DFT results

compound & symmetry & case & theory & volume [A^3/atom] \\
\hline
ordered CdS$_{0.5}$Se$_{0.5}$ & R3m & R3m-ordered, unlike-pair fraction 12% & SevenNet-l3i5 (machine-learned potential) & 28.0 \\
HfTiNb2Si4 & Pm & +0.75% biaxial strain in the (100) plane & r²SCAN & 15.7 \\
barium yttrium tantalum fluoride Ba$_{2}$YTaF$_{12}$ & C222 & uniaxially strained by -2% along [010] & GGA-PBEsol & 15.3 \\
holmium europium nickel boride HoEuNi$_{8}$B$_{2}$ & P6/mmm & - & PBE+U & 12.6 \\